DFT results

Task: estimate the r2SCAN result for Fe3 Ge1 Sn1 (space group R-3m, #166).
Answer: elastic shear modulus 49 GPa and modulus of elasticity 126 GPa

Q: What does r2SCAN give for the (111) surface of Cu2CdSiTe2S2 (space group Fmm2)?
A: The γ_surf is 0.33 J/m².

Q: What does r2SCAN give for CuMgV2O7 (space group Cc)?
A: The calculated density is 3.40 g/cc, the decomposition energy (negative if stable) is 7 meV atom⁻¹ and the cohesive energy (E_coh) is 5.49 eV atom⁻¹.

Q: What does r2SCAN give for AcPt2Al (space group Pnma)?
A: The net magnetization is 0.00 Bohr magnetons per atom.